Calculated properties

crystal & space group & functional & result \\
\hline
monoclinic KAg$_2$Sb$_2$ & C2/m & r2SCAN+rVV10 & states at Fermi level with spin-orbit coupling 0.29 per eV per atom \\
CaPtZn & Cmcm & r²SCAN & states at Fermi level with spin-orbit coupling 0.38 per eV per atom; cohesive energy with spin-orbit coupling 3.68 eV/atom \\
orthorhombic La$_2$Rh$_2$Au & Cmmm & r²SCAN & states at Fermi level with spin-orbit coupling 0.61 per eV per atom \\
La3IrSe2 & Fddd & r2SCAN+rVV10 & states at Fermi level with spin-orbit coupling 0.52 per eV per atom \\